Calculated properties

bare tungsten(110), reaction HfCp(OMe)3 → C8H13HfO3* + H* (by C-H scission; HfCp(OMe)3 = (cyclopentadienyl)trimethoxohafnium) at a full inhibitor layer of acetylacetone (enol) (bound by Hacac → C5H7O2* + ½ H2; 2.7 per nm²), 10 Pa gas pressure, 1.48 nm² cell by transition-state theory on rev-vdW-DF2//r²SCAN+rVV10 (remark: not checked against measurements; with estimated vibrations) → Arrhenius activation energy of the reaction from the adsorbed state (250 °C) 1.20 eV, log10 of the rate constant of the reaction from the adsorbed state in s⁻¹ (250 °C) -4.5, log10 of the reverse rate constant in s⁻¹ (250 °C) 7.7, log10 of the reaction probability per collision (250 °C) -18.7
(3 OH + 1 H2O) per 4 top Ga atoms on GaN(0001), reaction OH* + aniline → NHPh* + H2O, 10 Pa gas pressure, 1.05 nm² cell by transition-state theory on ωB97M-V//r²SCAN+rVV10 (remark: r2SCAN+rVV10 missed its lab check on sticking probabilities; other bonds change too; the polar slab has an unscreened field; the slab has a lower form) → Arrhenius activation energy of the reaction from the adsorbed state (250 °C) 1.16 eV, log10 of the rate constant of the reaction from the adsorbed state in s⁻¹ (250 °C) -1.2, log10 of the reverse rate constant in s⁻¹ (250 °C) 5.0, log10 of the reaction probability per collision (250 °C) -12.7
hydroxylated m-ZrO2(-111) slab carrying 4.5 bridging OH per nm², reaction O-H* + HfCl4 → O-HfCl3* + HCl at a full inhibitor layer of butanal (bound by butanal + H* → C4H9O*; 3.0 per nm²), less one molecule per cell,, 10 Pa gas pressure, 1.33 nm² cell by transition-state theory on HSE06-D3(BJ)//r²SCAN+rVV10 (remark: not checked against measurements; from a constrained structure, not a true saddle; the true top may be higher; with estimated vibrations) → Arrhenius activation energy of the reaction from the adsorbed state (250 °C) 0.51 eV, log10 of the rate constant of the reaction from the adsorbed state in s⁻¹ (250 °C) 8.2, log10 of the reaction probability per collision (250 °C) 0.0
OH-terminated amorphous SiO2 (4.1 OH nm⁻²), reaction [C2H3O2]* + Mo(cht)(CO)3 → [C2H3O2]Mo(cht)(CO)2* + CO (Mo(cht)(CO)3 = tricarbonyl(cycloheptatriene)molybdenum) at a full inhibitor layer of acetic acid (bound by AcOH + OH* → C2H3O2* + H2O; 3.4 per nm²), 10 Pa gas pressure, 1.45 nm² cell by transition-state theory on optB88-vdW//r²SCAN+rVV10 (remark: not checked against measurements; an unconfirmed saddle; one patch of a glass that a learned potential made; the slab has a lower form; with estimated vibrations) → Arrhenius activation energy of the reaction from the adsorbed state (250 °C) 1.52 eV, log10 of the rate constant of the reaction from the adsorbed state in s⁻¹ (250 °C) -1.5, log10 of the reverse rate constant in s⁻¹ (250 °C) 7.9, log10 of the reaction probability per collision (250 °C) -11.3
β-Si3N4(0001) surface terminated with 6.0 OH nm⁻² and 6.0 NH nm⁻², reaction O-H* + MoO2Cl2 → O-MoO2Cl* + HCl at a full inhibitor layer of bis(dimethylamino)dimethylsilane (bound by SiMe2(NMe2)2 + H* → SiC4H12N* + C2H7N; 2.0 per nm²), 10 Pa gas pressure, 1.50 nm² cell by transition-state theory on HSE06-D3(BJ)//r²SCAN+rVV10 (remark: not checked against measurements; an unconfirmed saddle; the slab has a lower form; with estimated vibrations) → Arrhenius activation energy of the reaction from the adsorbed state (400 °C) 1.67 eV, log10 of the rate constant of the reaction from the adsorbed state in s⁻¹ (400 °C) 0.7, log10 of the reverse rate constant in s⁻¹ (400 °C) 7.0, log10 of the reaction probability per collision (400 °C) -12.9
OH-terminated amorphous HfO2 (6.7 OH nm⁻²), reaction PCl3 → PCl2* + Cl*, 10 Pa gas pressure, 1.19 nm² cell by transition-state theory on HSE06-D3(BJ)//r²SCAN+rVV10 (remark: r2SCAN+rVV10 missed its lab check on sticking probabilities; an unconfirmed saddle; one patch of a glass that a learned potential made; other bonds change too; with estimated vibrations) → Arrhenius activation energy of the reaction from the adsorbed state (250 °C) 0.37 eV, log10 of the rate constant of the reaction from the adsorbed state in s⁻¹ (250 °C) 7.3, log10 of the reverse rate constant in s⁻¹ (250 °C) -4.3, log10 of the forward rate per site in s⁻¹, ignoring the reverse reaction (250 °C) 3.4
H-covered Si0.5Ge0.5(100)-(2×1) in which both atoms of every dimer carry one H each, reaction Si-H* + HfCl4 → Si-Cl* + HfHCl3, 10 Pa gas pressure, 1.22 nm² cell by transition-state theory on ωB97M-V//r²SCAN+rVV10 (remark: r2SCAN+rVV10 missed its lab check on sticking probabilities; one random arrangement of the alloy) → Arrhenius activation energy of the reaction from the adsorbed state (250 °C) 1.22 eV, log10 of the rate constant of the reaction from the adsorbed state in s⁻¹ (250 °C) 0.3, log10 of the reverse rate constant in s⁻¹ (250 °C) 9.8, log10 of the reaction probability per collision (250 °C) -10.9
OH-terminated amorphous Ta2O5 (4.7 OH nm⁻²), reaction O-[C3H9Si]* + Ru(EtCp)2 → O-Ru(EtCp)* + [C3H9Si]EtCp (Ru(EtCp)2 = bis(ethylcyclopentadienyl)ruthenium) at a full inhibitor layer of (dimethylamino)trimethylsilane (bound by SiMe3(NMe2) + H* → SiC3H9* + C2H7N; 3.9 per nm²), 10 Pa gas pressure, 1.27 nm² cell by transition-state theory on optB88-vdW//r²SCAN+rVV10 (remark: not checked against measurements; crowded by its periodic images; from a constrained structure, not a true saddle; one patch of a glass that a learned potential made; the slab has a lower form; with estimated vibrations) → Arrhenius activation energy of the reaction from the adsorbed state (250 °C) 6.63 eV, log10 of the rate constant of the reaction from the adsorbed state in s⁻¹ (250 °C) -51.8